crystal & symmetry & system & theory & remark & result & experiment \\
\hline
LiAgAl2Te3Se & Cm & - & DFT-PBEsol & - & polycrystalline longitudinal sound velocity 3.627 km/s; aggregate shear-wave velocity V$_S$ 1.809 km/s; Θ$_D$ (elastic) 199.7 K & - \\
Zn$_2$AgLa & #160 & - & DFT-PBEsol & - & bulk modulus 68 GPa & - \\
WV$_2$ & #139 & - & PET-OMat-S (machine-learned potential) & - & heat of formation -0.05 eV per atom & - \\
molybdenum diboride (MoB$_2$) & #141 & - & DFT-PBEsol & - & heat of formation -0.35 eV per atom & MoB2 (phase not stated): formation enthalpy = -23 kcal/mol (298 K) \\
KHg2AlS4 & I222 & at 1.5 GPa & DFT-r2SCAN & - & lowest zone-center optical phonon frequency (negative if imaginary) 41.95 1/cm; average electronic part of the relative permittivity 5.290; static refractive index n(0) averaged over directions 2.300 & - \\
YAgIn5 & P4/mmm & - & DFT-HSE06 & - & mean atomic volume 24.7 Å3/atom & - \\
titanium disulphide (TiS$_2$) & #136 & at 4 GPa & DFT-HSE06 & - & lowest zone-center optical phonon frequency (negative if imaginary) 17.75 1/cm & - \\
GePtS$_2$Se$_2$ & #44 & - & DD-PBE0+SOC & - & calculated VBM–CBM gap 0.92 eV & - \\
ordered HgSe$_{0.5}$Te$_{0.5}$ & #156 & at 0.5 GPa & DFT-PBEsol & without LO-TO splitting & highest Γ-point phonon frequency 171 1/cm & - \\
Sb3GaS4Te2 & Cm & - & DFT (LDA) & doubtful: it includes the strain energy of another functional's geometry & heat of formation -0.27 eV per atom & - \\
La$_2$TeSeH$_2$ & #187 & - & DFT-HSE06 & - & mean atomic volume 21.2 Å3/atom & - \\
Fe3Co4Ge & P4/mmm & - & DFT-PBEsol & - & elastic stiffness coefficient c$_{13}$ 183.0 GPa; elastic stiffness coefficient c$_{33}$ 276.8 GPa; elastic stiffness coefficient c$_{44}$ 141.5 GPa; maximum site-projected spin moment 2.816 Bohr magnetons; Hill-averaged Poisson ratio 0.317; polycrystalline longitudinal sound velocity 6.086 km/s & - \\
TiBaLi$_2$O$_4$ & #121 & - & PBEsol+DMFT & - & largest local d moment surviving at long times in the paramagnet 0.029 Bohr magnetons; maximum instantaneous local moment of a d shell 1.223 Bohr magnetons & - \\
Zn$_3$Au$_4$Sc & #123 & - & DFT-PBEsol & - & mean atomic volume 16.2 Å3/atom & - \\
RhCaO$_6$Br & #149 & on the lattice of CaRhO6I & DFT-HSE06 & - & calculated minimum vertical band gap 1.868 eV & - \\
AlHf$_2$ & #38 & - & DFT-r2SCAN & - & density of states within about 0.4 eV of the Fermi energy 0.581 states/eV per atom; maximum zone-centre vibrational frequency of the computational cell 337.6 1/cm & - \\
PtNiIr$_{10}$ & #139 & - & MS-B86bl & - & density of states within about 0.4 eV of the Fermi energy 1.036 states/eV per atom & - \\
dicalcium cuprate (Ca$_2$CuO$_3$) & #71 & +1% uniaxial strain along [001] & DFT-PBEsol & - & density of states within about 0.2 eV of the Fermi energy 0.119 states/eV per atom; total energy per atom referenced to zero strain 0.787 meV per atom; longitudinal stress in uniaxial tension (+) or compression (−) 2.088 GPa & - \\
SnHfO$_4$ & #119 & +0.8% biaxial strain in the (110) plane & DFT-PBEsol & - & total energy per atom referenced to zero strain 0.876 meV per atom; average in-plane stress (tensile positive) 1.411 GPa & - \\
Bi$_2$S$_2$Te & #12 & - & HSE06+D3(BJ) & - & mean atomic volume 27.2 Å3/atom & - \\
In$_2$NBi & #129 & - & DFT-PBEsol & - & heat of formation 0.28 eV per atom & - \\
Ga$_2$In$_2$PAs$_3$ & #156 & +3.6% uniaxial strain along [0001] & PET-OMAD-S (machine-learned potential) & - & total energy per atom referenced to zero strain 11.11 meV per atom; longitudinal stress in uniaxial tension (+) or compression (−) 3.916 GPa & - \\
WCaRaBaO$_6$ & #216 & - & DFT-PBEsol & - & VRH shear modulus G 66.64 GPa; aggregate Young's modulus Y (VRH) 169.3 GPa; elastic stiffness coefficient c$_{11}$ 240.1 GPa; elastic stiffness coefficient c$_{12}$ 64.44 GPa; elastic stiffness coefficient c$_{44}$ 55.33 GPa & - \\
Fe2Al & I4/mcm & - & SOGGA & - & net magnetic moment μ 1.39 μ_B/atom & - \\
ZnCd$_4$SeTe$_4$ & #160 & - & PBEsol+D3(BJ) & doubtful: it includes the strain energy of another functional's geometry & heat of formation -0.29 eV per atom & - \\
ZnCa$_3$O$_4$ & #65 & - & optB88-vdW & - & harmonic mean of the directional hole effective masses 0.998 m0; VRH shear modulus G 58.91 GPa; aggregate Young's modulus Y (VRH) 152.5 GPa; Hill-averaged Poisson ratio 0.294; polycrystalline longitudinal sound velocity 7.091 km/s & - \\
LaSrSi$_4$ & #119 & - & DFT-HSE06 & - & density of states within about 0.2 eV of the Fermi energy 0.263 states/eV per atom & - \\
NbCo2Cu & Fm-3m & +1.5% biaxial strain in the (001) plane & DFT (LDA) & - & mean atomic volume 11.7 Å3/atom & - \\
W$_4$NbSc & #216 & on the lattice of ScZrW4 & DFT-PBEsol & - & total EPC strength λ 0.206; average distance an electron travels between collisions at 300 K 16.11 nm & - \\
1T-nickel ditelluride & #164 & - & PBEsol+DMFT & - & largest local d moment surviving at long times in the paramagnet 0.073 Bohr magnetons; maximum instantaneous local moment of a d shell 0.998 Bohr magnetons; mass enhancement m*/m 1.133 & - \\
TiPt3 & I4/mmm & - & MACE-MPA-0 (machine-learned potential) & - & heat of formation -0.82 eV per atom & - \\
Ga$_7$P$_4$N$_3$ & #160 & - & DFT-r2SCAN & - & mean atomic volume 16.3 Å3/atom & - \\